{"compound": "Al₅Ni₂", "space_group": "No. 194", "system": "neutral nickel-site vacancy (9-fold site), Al-rich limit, 28-atom supercell", "method": "PET-OMat-S (machine-learned potential)", "defect formation energy [eV]": 0.4}
{"compound": "Ga₂PdPtLi₄", "space_group": "No. 160", "system": "neutral antisite gallium on the platinum sublattice, supercell size: 32 atoms, reference: pure elements", "method": "LDA", "remark": "doubtful: it includes the strain energy of another functional's geometry", "defect formation energy [eV]": 1.0}
{"compound": "In2PSb", "space_group": "P3m1", "system": "neutral Sb-on-In antisite (next to 3 P and 1 Sb), 36-atom cell, from the pure elements", "method": "PBEsol", "defect formation energy [eV]": 1.3}
{"compound": "Pt₂Sr", "space_group": "No. 227", "system": "neutral platinum-site vacancy, Pt-rich limit, 24-atom supercell", "method": "LDA", "defect formation energy [eV]": 2.3}
{"compound": "pyrite-type CuTe₂", "system": "neutral antisite copper on the tellurium sublattice, Te-rich limit, 24-atom supercell", "method": "r2SCAN", "remark": "doubtful: it includes the strain energy of another functional's geometry", "defect formation energy [eV]": 0.9}
{"compound": "AlGa₂ScO₆", "space_group": "No. 146", "system": "neutral antisite aluminum on the scandium sublattice, supercell size: 40 atoms, reference: pure elements", "method": "WC", "remark": "doubtful: it includes the strain energy of another functional's geometry", "defect formation energy [eV]": 1.4}
{"compound": "ordered Mg₀.₅Zn₀.₅SiN₂", "space_group": "No. 4", "system": "neutral antisite magnesium on the zinc sublattice, supercell size: 32 atoms, reference: pure elements", "method": "PBEsol", "defect formation energy [eV]": -1.5}
{"compound": "BiInAg₂Li₄", "space_group": "No. 160", "system": "neutral antisite lithium on the silver sublattice (next to 1 Bi, 3 In and 10 Li), supercell size: 32 atoms, reference: pure elements", "method": "PBEsol", "defect formation energy [eV]": 0.0}
{"compound": "NiFeB₂", "space_group": "No. 31", "system": "neutral boron-site vacancy (next to 2 B, 3 Fe and 4 Ni), supercell size: 32 atoms, reference: pure elements", "method": "MACE-MPA-0 (machine-learned potential)", "defect formation energy [eV]": 0.5}
{"compound": "SnMgO₂", "space_group": "No. 6", "system": "neutral magnesium-site vacancy (site 1 of 3), supercell size: 24 atoms, reference: pure elements", "method": "LDA", "remark": "doubtful: it includes the strain energy of another functional's geometry", "defect formation energy [eV]": 5.5}
{"compound": "ordered Sc₀.₂₅In₀.₂₅Al₀.₅N", "space_group": "No. 82", "system": "neutral scandium-site vacancy, supercell size: 32 atoms, reference: pure elements", "method": "PBEsol", "defect formation energy [eV]": 9.1}
{"compound": "Ga2Al2SnO8", "space_group": "C2/m", "system": "neutral O vacancy (site 3 of 4), 39-atom cell, from the pure elements", "method": "r2SCAN", "defect formation energy [eV]": 6.3}